Computed values

According to WC, TaPd (P4/mmm) has a resistivity times mean free path, ρλ (in the basal plane) of 7.177 10⁻¹⁶ Ω m² and a resistivity times mean free path, ρλ (along c) of 7.871 10⁻¹⁶ Ω m².
According to GGA-PBEsol, LaCu3 (R-3m) (on the lattice of SrCu3) has a resistivity times mean free path, ρλ (in the basal plane) of 10.38 10⁻¹⁶ Ω m² and a resistivity times mean free path, ρλ (along c) of 15.81 10⁻¹⁶ Ω m².
At the r²SCAN level, tetragonal zirconium zinc silicide Zr2ZnSi (P4/mmm) shows a resistivity times mean free path, ρλ (in the basal plane) of 7.568 10⁻¹⁶ Ω m² and a resistivity times mean free path, ρλ (along c) of 21.40 10⁻¹⁶ Ω m².
At the GGA-PBEsol level, tetragonal intermetallic Ti2Ni (I4/mmm) (lattice fixed to that of Ti2Au) shows a resistivity times mean free path, ρλ (in the basal plane) of 12.72 10⁻¹⁶ Ω m² and a resistivity times mean free path, ρλ (along c) of 7.822 10⁻¹⁶ Ω m².
At the r²SCAN level, tetragonal intermetallic Hf2AgIn (P4/mmm) shows a resistivity times mean free path, ρλ (in the basal plane) of 10.23 10⁻¹⁶ Ω m² and a resistivity times mean free path, ρλ (along c) of 18.74 10⁻¹⁶ Ω m².
At the r²SCAN level, rhombohedral zirconium tin nitride Zr2SnN (R3m) shows a resistivity times mean free path, ρλ (in the basal plane) of 10.60 10⁻¹⁶ Ω m².
At the GGA-PBEsol level, tetragonal intermetallic V2W (I4/mmm) shows a resistivity times mean free path, ρλ (in the basal plane) of 4.535 10⁻¹⁶ Ω m² and a resistivity times mean free path, ρλ (along c) of 5.851 10⁻¹⁶ Ω m².
According to GGA-PBEsol, SrZn2Al2 (P4/mmm) has a resistivity times mean free path, ρλ (in the basal plane) of 12.27 10⁻¹⁶ Ω m², a resistivity times mean free path, ρλ (along c) of 17.58 10⁻¹⁶ Ω m², a Poisson's ratio (Hill average) of 0.204, a longitudinal speed of sound in a polycrystal of 5.238 km/s, a transverse speed of sound in a polycrystal of 3.195 km/s and an elastic Debye temperature of 387.3 K.
According to GGA-PBEsol, fcc Pt (+2.25% (111) biaxial strain) has a resistivity times mean free path, ρλ (in the basal plane) of 3.965 10⁻¹⁶ Ω m², a resistivity times mean free path, ρλ (along c) of 3.084 10⁻¹⁶ Ω m², an energy relative to the unstrained cell of 14.50 meV/atom and a mean in-plane stress, positive in tension of 6.912 GPa.
According to r²SCAN, tetragonal intermetallic Y2CdCu (P4/mmm) has a resistivity times mean free path, ρλ (in the basal plane) of 16.22 10⁻¹⁶ Ω m² and a resistivity times mean free path, ρλ (along c) of 13.04 10⁻¹⁶ Ω m².
At the r²SCAN level, cubic W (Im-3m) (ε_[111] = +1%, uniaxial) shows a resistivity times mean free path, ρλ (in the basal plane) of 8.919 10⁻¹⁶ Ω m², a resistivity times mean free path, ρλ (along c) of 9.036 10⁻¹⁶ Ω m², an energy relative to the unstrained cell of 1.200 meV/atom and a uniaxial stress, positive in tension of 2.938 GPa.
At the SG4 level, MgNi2AuN (P4/mmm) shows a resistivity times mean free path, ρλ (in the basal plane) of 11.82 10⁻¹⁶ Ω m², a resistivity times mean free path, ρλ (along c) of 10.74 10⁻¹⁶ Ω m², a Poisson's ratio (Hill average) of 0.342, a longitudinal speed of sound in a polycrystal of 5.062 km/s, a transverse speed of sound in a polycrystal of 2.482 km/s and an elastic Debye temperature of 364.1 K.